compound & symmetry & method & volume per atom [Å³/atom] \\
\hline
Ca$_2$TaMoO$_6$ & P2$_1$/c, monoclinic & r²SCAN+U & 12 \\
Li4Mg & R-3m & r²SCAN & 21 \\